Computed values

Calculations on Li3Y2P3 (R-3m) (start: HSE06) with GW (G0W0@HSE06) yield a calculated VBM–CBM gap of 0.63 eV.

Calculations on Cs2RbLuCl6 (Fm-3m) with HSE06 yield a calculated VBM–CBM gap of 6.35 eV.

With HSE06, we obtain for CaSeO3 (P41) a calculated Eg^dir of 5.45 eV.

With r2SCAN, we obtain for GeTa2MoO10 (Cm) a volume of 16.8 Å3/atom.

With r2SCAN, we obtain for Na4LaPtSi3 (Pmmn) a volume of 26.6 Å3/atom.

Calculations on MgIn2S4 (P3m1) with HSE06 yield a calculated Eg^dir of 0.59 eV.

Calculations on ScRu2Si (Fm-3m) with r2SCAN yield an elastic shear modulus of 77 GPa and a Young modulus of 207 GPa.

With r2SCAN, of the electrons alone, at long wavelengths, we obtain for AuI2Br (P-1) an index of refraction (n) of 3.429 and a linear birefringence of 2.525.